| formula | symmetry | case | theory | remark | result | measured |
|---|---|---|---|---|---|---|
| scheelite-type YVO4 | I41/a, no. 88 | uniaxially strained by -1% along [001] | PBEsol | - | min. optical phonon freq. at Γ (imag. as negative) 150.2 cm⁻¹; mean electronic dielectric constant ε∞ 5.094; orientationally averaged refractive index in the long-wavelength limit 2.257; double refraction (ne − no) -0.101 | unstrained YVO4 (I41/amd): refractive index = 1.97 (at 800 nm), size of the birefringence = 0.2225 (single crystal, at 633 nm, 298 K) |
| L12 Pt3Ag | - | - | MACE-MPA-0 (machine-learned potential) | - | min. optical phonon freq. at Γ (imag. as negative) 101.1 cm⁻¹ | - |
| LaScIn2N4 (lanthanum scandium indium nitride) | Cmmm, no. 65 | - | PBEsol | - | E_f -0.68 eV/atom | - |
| rock-salt MgSe | Fm-3m | - | PBEsol | - | cell volume per atom 20.2 Å³ per atom | - |
| MgY2ScC (magnesium yttrium scandium carbide) | P4/mmm, no. 123 | - | PBEsol | - | cell volume per atom 22.3 Å³ per atom | - |
| TiV5 | C2/m | - | HSE06 | doubtful: it relaxed to a cell whose proportions differ from the given one's by over 8% | E_f 0.04 eV/atom | - |
| SrAgF4 (strontium silver fluoride) | I4/mcm, no. 140 | - | PBEsol | - | elastic constant C33 110.2 GPa; elastic constant C44 23.56 GPa; Hill-averaged Poisson ratio 0.343; polycrystalline P-wave velocity 4.412 km/s; polycrystalline shear wave velocity 2.155 km/s; Debye temperature derived from elastic moduli 290.4 K | - |
| BaCaAuGa intermetallic | R3m, no. 160 | - | r2SCAN | doubtful | mean Fermi velocity ⟨vF⟩ 3.739 10⁵ m/s | - |